{"compound": "MgAg2GeSe4", "space_group": "I-4, No. 82", "system": "+1.6% strain applied along the [100] axis", "method": "DFT (r2SCAN)", "E_strain [meV atom⁻¹]": 0.548, "uniaxial stress σ (positive in tension) [GPa]": 0.434}
{"compound": "NiPtSn2", "space_group": "P-3m1, No. 164", "system": "with the lattice vectors of NiPtBi2", "method": "hybrid DFT (HSE06)", "computed energy gap [eV]": 0.0}
{"compound": "MgHf2Sn", "space_group": "P4/mmm, No. 123", "method": "rMS-RPBEl", "V/N [Å^3/atom]": 21}
{"compound": "Mg2STe", "space_group": "R3m, No. 160", "method": "DFT (r2SCAN)", "lowest zone-centre optic mode frequency (negative when imaginary) [1/cm]": 31.18}